Q: What does r2SCAN+rVV10 give for tetragonal TlInTe2 (I4/mcm)?
A: The density is 7.27 g cm⁻³, the formation energy ΔE<sub>cp</sub> relative to the most competing phases is -78 meV/atom and the cohesive energy per atom is 2.98 eV atom⁻¹.

Q: What does r²SCAN give for NbVMn<sub>6</sub> (Pm)?
A: The density is 6.76 g cm⁻³, the cohesive energy per atom is 3.70 eV atom⁻¹ and the N(E<sub>F</sub>) is 0.777 per eV per atom.